{"compound": "low-density a-InGaZnO4 model with ρ = 5.53 g·cm⁻³", "system": "Ga atom (bonded to 4 O at 1.81 to 1.88 Å), melt-quench model no. 6, without defects", "method": "r²SCAN", "remark": "such values missed their lab check; a learned potential made the glass; the sign means little, as η is near 1", "quadrupole coupling C_Q of ⁷¹Ga [MHz]": 7.5, "field-gradient asymmetry η": 0.94}